First-principles data

Measurements on Cs2LiYCl6 (Fm-3m) find a refractive index of 1.81 (at 305 nm). With DFT-PBEsol, we obtain for elpasolite caesium lithium yttrium chloride (space group Fm-3m, #225) a lowest optical phonon at the zone centre (negative if imaginary) of 42.26 cm⁻¹, a mean electronic relative permittivity of 3.073, a long-wavelength refractive index (mean over directions) of 1.753 and a birefringence (extraordinary less ordinary index) of 0.000. Calculations on LaNbO4 (space group I41/a) (at 6 GPa) with PET-MAD-S 1.6 (machine-learned potential) yield a lowest optical phonon at the zone centre (negative if imaginary) of 70.68 cm⁻¹. With DFT-PBE, we obtain for ordered Sc1.5Ga0.5YN3 (space group R3, #146) (constrained to the Sc3In2GaN6 lattice) a lowest optical phonon at the zone centre (negative if imaginary) of 116.2 cm⁻¹, a mean electronic relative permittivity of 6.474, a long-wavelength refractive index (mean over directions) of 2.544 and a birefringence (extraordinary less ordinary index) of 0.078. Calculations on Sr2HfSnO6 (space group I4/m, #87) (+2% uniaxial strain parallel to [110]) with WC yield a lowest optical phonon at the zone centre (negative if imaginary) of -88.88 cm⁻¹.